Computed values

InTaO4 (C2/m) / r2SCAN / shortest distance from Ta to its first shell of neighbours: 1.813 Å / longest distance from Ta to its first shell of neighbours: 2.261 Å
tetragonal KBaSeI (P4/mmm, no. 123) / r2SCAN (remark: doubtful) / mean electron effective mass: 0.47 m_e
AgSbS (C2/m), at 4.5 GPa / HSE06 / volume: 22.0 Å³/atom
monoclinic Fr2MnCdBrCl5 (Cm, no. 8) / PBEsol / bulk modulus: 15 GPa